Compound & Symmetry & Theory & Result \\
\hline
AlZnNbSi & P4/nmm & r2SCAN meta-GGA & D_calc 5.90 g cm⁻³; cohesive energy (E_coh) 4.36 eV atom⁻¹; electronic density of states at the Fermi level N(E_F) 0.273 per eV per atom \\
MnMo₃(111) & P4/mmm & r2SCAN meta-GGA & γ_surf 2.9 J m⁻² \\